We ran r2SCAN on FeAgO4 in I-4 and found that its magnetic moment is 0.18 μB/atom.
We ran EAM (force field) on Ta3AgAu in Fmm2 (I4mm order) (remark: doubtful: it relaxed to a cell whose proportions differ from the given one's by over 8%) and found that its average volume per atom is 18.2 A^3/atom.